DFT results

We ran r2SCAN+rVV10 on VSbS3 (Pnma) and found that its band centre from the valence band top (filled shells, S 3p) is -3.56 eV.

When Tl$_3$LiTe$_2$ (Ibam) is calculated with r2SCAN+rVV10, the band centre from the valence band top (filled shells, Te 5p) is -1.97 eV.

When MgCsSbS$_3$ (P2$_1$/m) is calculated with r2SCAN+rVV10, the band centre from the valence band top (filled shells, S 3p) is -1.90 eV.

When C$_{10}$H$_8$Br$_2$Fe (P2$_1$) is calculated with r2SCAN+rVV10, the band centre from the valence band top (filled shells, Br 4p) is -3.28 eV.

We ran r2SCAN+rVV10 on SnZnCu$_2$Te$_2$Se$_2$ (C2) and found that its band centre from the valence band top (filled shells, Se 4p) is -3.88 eV.

We ran r2SCAN+rVV10 on MnLuRbSe$_3$ (Cmcm) and found that its band centre from the valence band top (filled shells, Mn 3d) is -2.47 eV, its electrons per atom (filled shells, Se 4p) is 4.9 and its band centre from the valence band top (filled shells, Se 4p) is -2.10 eV.

When PuH$_2$Cl (R$\bar{3}$m) is calculated with r2SCAN+rVV10, the band centre from the valence band top (filled shells, Cl 3p) is -4.16 eV.

We ran r2SCAN+U+rVV10 on Tl3MnCl6 (P-1) and found that its band centre from the valence band top (filled shells, Cl 3p) is -2.66 eV.